{"formula": "V_O in amorphous In-Ga-Zn-O (In:Ga:Zn = 5:1:3 at. ratio)", "case": "mean over O sites bonded to 1 In + 1 Ga + 1 Zn", "xc": "r²SCAN", "remark": "a learned potential made the glass; not checked against measurements", "energy relative to the average O site (charge +2) [eV]": 0.10}
{"formula": "decomposition of adsorbed CNH to adsorbed NH and adsorbed atomic carbon on Si-terminated NbSi₂(101̄2)", "xc": "harmonic transition-state theory on optB88-vdW//rev-vdW-DF2", "remark": "the same calculation in rev-vdW-DF2 missed its lab check on barriers; the surface itself rearranges", "log10 of the backward rate constant in s⁻¹ (300 °C, per site at unit coverages)": -2.6}
{"formula": "the reaction CHCHCHCHCH* → CHCHCH* + C2H2* on Ni/Si-terminated NiSi(111)", "xc": "harmonic transition-state theory on RPBE//rev-vdW-DF2", "log10 of the forward rate constant in s⁻¹ (200 °C)": 4.0, "log10 of the forward rate constant in s⁻¹ (300 °C)": 5.7, "log10 of the forward rate constant in s⁻¹ (400 °C)": 6.8, "log10 of the backward rate constant in s⁻¹ (300 °C, per site at unit coverages)": -1.7}
{"formula": "CHCHCHCHCH on CO/Rh(111) at a precoverage of 4.0 CO/nm²", "case": "1.01 nm² cell", "xc": "rev-vdW-DF2", "remark": "this method missed its lab check on clean surfaces", "formation energy (against CH4(g) and H2(g)) [eV]": 3.81, "change in adsorption energy from the clean surface (positive if weaker) [eV]": -0.15}
{"formula": "low-density amorphous InGaZnO₄ (5.24 g/cm³)", "case": "Zn atom (bonded to 4 O at 1.91 to 2.04 Å), defect-free, quenched sample 5", "xc": "LAK on r²SCAN geometries", "remark": "such values missed their lab check; a learned potential made the glass", "quadrupole coupling C_Q of ⁶⁷Zn [MHz]": 25.3}
{"formula": "gas-phase reaction Al(CH3CH(CH3)O)(CH3)2 + Si(OCH3)(OSiH3)3 → Al(OSi(OSiH3)3)(CH3CH(CH3)O)(CH3) + C2H6", "case": "second reactant: a molecular model of a methoxy group; surface modeled: silica", "xc": "transition-state theory with Eckart tunneling on PW6B95-D3(BJ)//ωB97X-D3(BJ)", "remark": "not checked against measurements", "log10 of the rate constant in cm³ molecule⁻¹ s⁻¹ (100 °C, high-pressure limit)": -38.4, "log10 of the rate constant in cm³ molecule⁻¹ s⁻¹ (200 °C, high-pressure limit)": -34.3, "log10 of the rate constant in cm³ molecule⁻¹ s⁻¹ (300 °C, high-pressure limit)": -31.4, "log10 of the rate constant in cm³ molecule⁻¹ s⁻¹ (400 °C, high-pressure limit)": -29.4}
{"formula": "gas-phase dissociation ScHEt2⁺ → ScHEt⁺ + C2H5", "xc": "ωB97M-V//ωB97X-D3(BJ)", "remark": "not checked against measurements", "dissociation energy at 0 K [eV]": 1.13}
{"formula": "amorphous 1:3:2 indium-gallium-zinc oxide", "case": "O atom (neighbours Ga at 1.82 Å (which has 4 O), Zn at 1.87 Å (4 O), Ga at 1.88 Å (3 O); 3.06 Å from the defect) at an O vacancy (charge 0; the missing O was bonded to 3 Ga; nearest metals Ga at 1.4 Å, Ga at 1.7 Å, Ga at 1.9 Å, Zn at 3.5 Å and Zn at 3.5 Å), 1 eV broadening, energy scale calibrated to ZnO's measured peak", "xc": "LAK with a full core hole on r²SCAN geometries", "remark": "not checked against measurements; a learned potential made the glass", "peak cross-section of the O K-edge absorption (1st of 2 peaks) [Mb]": 1.06, "peak cross-section of the O K-edge absorption (2nd of 2 peaks) [Mb]": 1.06}
{"formula": "orthorhombic titanium monosilicide (TiSi)", "sg": "Pnma", "case": "freestanding (010) thin film (t = 1.09 nm), 6 atomic layers", "xc": "r²SCAN", "relaxed interlayer spacing (layers 1 and 2 from the top) [Å]": 1.769, "relaxed interlayer spacing (layers 2 and 3 from the top) [Å]": 1.831, "relaxed interlayer spacing (layers 3 and 4 from the top) [Å]": 1.814}
{"formula": "amorphous TiO₂ with 4.1 OH/nm²", "case": "reaction Ru(tmm)(CO)3 → Ru(tmm)(CO)2* + CO (Ru(tmm)(CO)3 = tricarbonyl(trimethylenemethane)ruthenium) at a full inhibitor layer of ethanol (bound by EtOH + OH* → C2H5O* + H2O; 4.1 per nm²), 1.46 nm² cell, gas at 10 Pa", "xc": "transition-state theory on rev-vdW-DF2//r²SCAN+rVV10", "remark": "not checked against measurements; one patch of a glass that a learned potential made; with estimated vibrations", "log10 of the rate constant of the reaction from the adsorbed state in s⁻¹ (250 °C)": -7.3}
{"formula": "reaction Cu(hfac)2* → Cu(hfac)* + hfac* on Al-terminated θ-CuAl2(001) precovered with 3.8 CH3 per nm²", "case": "1.83 nm² cell, hfac: hexafluoroacetylacetonate", "xc": "optB88-vdW//rev-vdW-DF2", "remark": "the same calculation in rev-vdW-DF2 missed its lab check on clean surfaces' barriers; the surface itself rearranges; it may split as it lands; the saddle has no imaginary mode on a rigid slab; the search may have missed a lower arrangement of the layer", "activation barrier from the adsorbed reactant [eV]": 0.19}
{"formula": "[Sr(H₂O)₉]2+ in water", "case": "tricapped trigonal prismatic, singlet", "xc": "ωB97M-V/SMD//B3LYP-D4 with no outer waters", "lowest Wiberg bond order from Sr to water": 0.04, "highest Wiberg bond order from Sr to water": 0.05}
{"formula": "gas-phase reaction EtCpH → cyclo[C(CHCH3)CHCHCHCH] + H2", "case": "EtCpH: 1-ethylcyclopentadiene", "xc": "transition-state theory on ωB97M(2)//PBE0-D3(BJ) with Lindemann falloff", "remark": "the same calculation in ωB97M-V missed its lab check on main-group rates", "log10 of the rate constant in s⁻¹ (300 °C, in 100 Pa of N2)": -24.0}
{"formula": "the gas-phase reaction BH2(NiPr2) → BH3 + iPrN=CMe2", "xc": "CCSD(T)//PBE0-D3(BJ)", "remark": "not checked against measurements; the saddle lies below the separated products", "activation enthalpy at 298 K (one step) [kJ/mol]": 193.3}
{"formula": "bare (100) face of TiN", "case": "surface Ti atom (bonded to 5 N, and to Si of the adsorbate; level with the adsorbate-free surface's top heavy atom) beside intact adsorbed SiH2I2, coverage 0.86 per nm²", "xc": "r²SCAN ΔSCF on r²SCAN+rVV10 geometries", "remark": "its lab check passed, but had no case like this; partly dissociated, with a bond stretched by over 18%", "core-level Ti 2p3/2 binding-energy shift (relative to the substrate's own line) [eV]": 0.14, "initial-state part of the Ti 2p3/2 shift (relative to the substrate's own line) [eV]": 0.12, "final-state (screening) part of the Ti 2p3/2 shift (relative to the substrate's own line) [eV]": 0.02}
{"formula": "quartz (silicon dioxide)", "sg": "P3₂21", "case": "native O interstitial, net spin 0 μB at charge 0 and 1 μB at charge -1", "xc": "HSE06", "remark": "a lower electronic state was found; such values missed their lab check", "relaxation energy (charge 0, from the geometry of charge -1) [eV]": 3.55, "Huang Rhys factor (charge 0, from the geometry of charge -1)": 99, "effective phonon energy (charge 0, along the 0/-1 configuration coordinate) [meV]": 34, "effective phonon energy (charge -1, along the 0/-1 configuration coordinate) [meV]": 51}
{"formula": "amorphous 5:1:6 indium-gallium-zinc oxide", "case": "O atom (neighbours Zn at 1.90 Å (which has 4 O), In at 2.10 Å (6 O), In at 2.16 Å (6 O)), defect-free, quenched sample 2, 1 eV broadening, energy scale calibrated to ZnO's measured peak", "xc": "LAK with a full core hole on r²SCAN geometries", "remark": "such values missed their lab check; a learned potential made the glass", "onset of the O K-edge absorption (where the cross-section reaches 0.25 Mb) [eV]": 531.34, "centroid of the O K-edge absorption (over 528 to 548 eV) [eV]": 538.21, "peak energy of the O K-edge absorption (1st of 2 peaks) [eV]": 533.6, "peak energy of the O K-edge absorption (2nd of 2 peaks) [eV]": 538.1}
{"formula": "Ga₂O₃ (amorphous)", "case": "Ga atom (neighbours O at 1.84, 1.87, 1.91, 2.05 and 2.08 Å; nearest metal Ga at 2.97 Å; 3.73 Å from the defect) at an O vacancy (charge +1; the missing O was bonded to 3 Ga; nearest metals Ga at 1.7 Å, Ga at 1.7 Å, Ga at 1.8 Å, Ga at 3.7 Å and Ga at 3.7 Å)", "xc": "LAK on r²SCAN geometries", "remark": "a learned potential made the glass; this form is never the stable one in HSE06", "net s spin on the atom (in its PAW sphere) [electrons]": 0.002, "net p spin on the atom (in its PAW sphere) [electrons]": 0.004, "net d spin on the atom (in its PAW sphere) [electrons]": 0.003}
{"formula": "amorphous In-Ga-Zn oxide (In:Ga:Zn = 1:1:2)", "case": "Zn atom (neighbours O at 1.94, 1.98 and 2.12 Å; H at 1.66 Å; nearest metal Zn at 2.89 Å; 1.66 Å from the defect) at an O vacancy holding one H (charge +1; as H on metal; the missing O was bonded to 1 Ga and 2 Zn; nearest metals Zn at 1.7 Å, Zn at 1.8 Å, Ga at 2.6 Å, Zn at 3.1 Å and Ga at 3.2 Å)", "xc": "HSE06 on r²SCAN geometries", "remark": "such values missed their lab check; a learned potential made the glass", "quadrupole coupling C_Q of ⁶⁷Zn [MHz]": 20.1, "field-gradient asymmetry η": 0.68}
{"formula": "GaN(0001), with OH on three in four of the top Ga atoms and H2O on the rest", "case": "band of the bend of OH bonded to Ga (the lower in wavenumber of 2 such; 2 modes per cell), 1.0 nm² cell", "xc": "PBEsol", "remark": "not checked against measurements; the slab has an unscreened polarization field", "infrared intensity (per cell, field normal to the surface) [km/mol]": 24}
{"formula": "bimolecular surface reaction of Zn(C₂H₅)₂ and IrCl(CO)₃ adsorbates to Zn(C₂H₅)₂Cl and Ir(CO)₃ adsorbates on the (111) face of iridium", "xc": "harmonic transition-state theory on r²SCAN+rVV10//rev-vdW-DF2", "remark": "the same calculation in rev-vdW-DF2 missed its lab check on barriers; a reactant or product has no intact minimum; further bonds break past the saddle", "log10 of the forward rate constant in s⁻¹ (200 °C, per site at unit coverages)": 12.0, "log10 of the forward rate constant in s⁻¹ (300 °C, per site at unit coverages)": 12.1, "log10 of the forward rate constant in s⁻¹ (400 °C, per site at unit coverages)": 12.2}
{"formula": "bixbyite-structure In₂O₃(111) fluorinated to 3.4 F per nm²", "case": "reaction In* + F* + Hacac(g) → In(acac)* + HF(g) at a top In atom (originally bonded to 3 O and 3 F), 1.78 nm² cell", "xc": "HSE06-D3(BJ)//r²SCAN+rVV10", "remark": "not checked against measurements; a state may be metastable", "reaction energy of the ligand's uptake [eV]": -0.42}
{"formula": "the gas-phase silylation Rh(CH2CHCH2)3 + SiH4 → Rh(CH2CHCH2)2(SiH3) + CH3CHCH2", "xc": "PBE0-D3(BJ)//ωB97X-D3(BJ)", "remark": "not checked against measurements; part of the path wasn't followed, so the barrier may be higher", "activation enthalpy at 298 K (from separated reactants, singlet path) [kJ/mol]": 46.3}
{"formula": "amorphous In-Zn oxide (In:Zn = 1:5)", "case": "O atom (bonded to 4 Zn; 3.73 Å from the defect) at interstitial H (charge +1; as a hydroxyl; nearest metals Zn at 2.4 Å, Zn at 2.5 Å, Zn at 2.5 Å, Zn at 2.6 Å and Zn at 2.7 Å)", "xc": "LAK on r²SCAN geometries", "remark": "such values missed their lab check; a learned potential made the glass; includes a lasting rearrangement of the glass", "quadrupole coupling C_Q of ¹⁷O [MHz]": -2.10}
{"formula": "R3m InGaZnO₄ with 25% of the Ga atoms replaced by Zr (3.1×10²¹ cm⁻³)", "case": "crystal with Ga and Zn in separate layers, periodic array of neutral dopants, at the undoped r2SCAN lattice, no spin-orbit coupling", "xc": "HSE06 on r²SCAN geometries", "remark": "not checked against measurements; the Fermi level is uncertain", "Fermi level above the conduction band edge [eV]": 2.018}
{"formula": "single Pb atom inserted into an organosilicate glass network (SiCOH) with a 2:3 ratio of methyl groups to Si atoms", "case": "charge +1, Fermi level at mid-gap, mean over cells' lowest sites", "xc": "r²SCAN", "remark": "not checked against measurements; the glass is a bond-switching model", "solution energy (against bulk Pb) [eV]": 1.99, "solution energy (against a free Pb atom) [eV]": -0.83}
{"formula": "the gas-phase dissociative ionization e⁻ + Fe(CO)3(CNMe) → Fe(CO)3⁺ + CNMe + 2 e⁻", "case": "CNMe: methyl isocyanide", "xc": "PBE0-D3(BJ)//ωB97X-D3(BJ)", "remark": "not checked against measurements; a ground state's spin is unsure", "thermochemical threshold energy at 0 K [eV]": 8.69}
{"formula": "gaseous TiMeCl3", "case": "name: trichloro(methyl)titanium", "xc": "PBE0-D3(BJ)//ωB97X-D3(BJ)", "remark": "not checked against measurements", "vertical ionization energy [eV]": 10.69, "adiabatic ionization energy [eV]": 9.79, "vertical electron affinity [eV]": 1.73, "adiabatic electron affinity [eV]": 2.25, "anion vertical detachment energy [eV]": 2.68}
{"formula": "ruthenium interstitial in amorphous Hf₂Si₂O₅N₂", "case": "charge +1, mean over cells", "xc": "r²SCAN", "remark": "a learned potential made the glass", "Bader charge of Ru (at the start of migration) [e]": 0.64, "net spin moment (at the start of migration) [μB]": 1, "distance from Ru to its nearest atom (at the start of migration) [Å]": 2.08, "strain energy of the glass (at the start of migration) [eV]": 1.58}
{"formula": "gas-phase DI channel e⁻ + TaOF → 2e⁻ + TaF⁺ + O", "xc": "B2GP-PLYP-D3(BJ)//ωB97X-D3(BJ)", "remark": "not checked against measurements", "thermochemical threshold energy at 0 K [eV]": 15.59}
{"formula": "amorphous HfO₂ with 6.7 OH/nm²", "case": "tetrakis(dimethylamido)hafnium adsorbed on a full inhibitor layer of iodoethane (bound by EtI → C2H5* + I*; 1.7 per nm²), 1.19 nm² cell", "xc": "ωB97M-V//r²SCAN+rVV10", "remark": "not checked against measurements; crowded by its periodic images; includes a rearrangement of the surface; one patch of a glass that a learned potential made", "molecular adsorption energy (negative if bound) [eV]": -1.18}
{"formula": "alpha-SnO", "sg": "P4/nmm", "case": "As on O's site", "xc": "r²SCAN+rVV10", "distance from the As atom to its nearest neighbour, Sn (charge -1) [Å]": 2.57, "displacement of the As atom from the lattice site (charge -1) [Å]": 0.26}